Zr2AlC (space group R-3m)
functional: LDA
formation energy: -0.71 eV/atom

ordered Cd0.5Zn0.5SiSb1.5P0.5 (space group P1)
functional: r²SCAN
formation energy: -0.05 eV/atom

LiIBr2 (space group R-3m)
functional: LDA
formation energy: -1.13 eV/atom

ZnCuP (space group P-62m)
functional: r²SCAN
formation energy: -0.01 eV/atom

GaNi6Ta (space group P4/mmm)
functional: rev-vdW-DF2
formation energy: -0.38 eV/atom

ZrSnNa2Se2S2 (space group P2/m)
functional: AM05
formation energy: -1.08 eV/atom

ordered Cd0.5Hg0.5Se (space group Cm)
functional: r²SCAN
formation energy: -0.50 eV/atom

AlCuTi (space group Imma)
functional: HSE06
remark: doubtful: it includes the strain energy of another functional's geometry
formation energy: -0.37 eV/atom

wolframite-type NbInO4
functional: HSE06
formation energy: -2.33 eV/atom

InCu5Te (space group P4/mmm)
functional: MACE-MPA-0 (machine-learned potential)
formation energy: 0.06 eV/atom

NiMgP (space group I4/mmm)
functional: LDA
formation energy: -0.62 eV/atom

GaAgV2 (space group P4/mmm)
functional: WC
remark: doubtful: it includes the strain energy of another functional's geometry
formation energy: 0.05 eV/atom

YZr2NbO8 (space group I-4)
functional: mBEEF
remark: doubtful: it includes the strain energy of another functional's geometry
formation energy: -3.58 eV/atom

ZnGeO3 ilmenite
functional: BLYP
remark: doubtful: it includes the strain energy of another functional's geometry
formation energy: -1.50 eV/atom

Ti2ZrCaO7 (space group C2)
functional: LDA
remark: doubtful: it includes the strain energy of another functional's geometry
formation energy: -3.50 eV/atom
measured: Ti2ZrCaO7 (zirconolite, C2/c): formation enthalpy -3713.8 kJ/mol (298.15 K, oxide melt solution calorimetry)

HgCdCaF6 (space group Imm2)
functional: TM
formation energy: -2.64 eV/atom

Sn2CaTe3 (space group P-3m1)
functional: r²SCAN+SOC
formation energy: -0.77 eV/atom

Pt3Se4S4 (space group R3)
functional: PBEsol
formation energy: -0.20 eV/atom

ordered RbNa0.5Li0.5S (space group P-4m2)
functional: r²SCAN-L
formation energy: -1.28 eV/atom

K5YBa2S6 (space group C2/m)
functional: r²SCAN
formation energy: -1.66 eV/atom

Hg2Zn4Se4TeS (space group Cm)
functional: r²SCAN
formation energy: -0.57 eV/atom

ordered Co4Sn0.5Ge0.5 (space group C2/m)
functional: BEEF-vdW
formation energy: 0.20 eV/atom

CaRuCoAs2 (space group I-4m2)
functional: MACE-MPA-0 (machine-learned potential)
remark: doubtful: it relaxed to a cell whose proportions differ from the given one's by over 8%
formation energy: -0.61 eV/atom

FeTi5 (space group P4/mmm)
functional: HSE06
formation energy: 0.08 eV/atom